Calculated properties

Mg2SSe [P3m1, No. 156], at a pressure of 4 GPa | PBE | low-frequency dielectric constant 6.7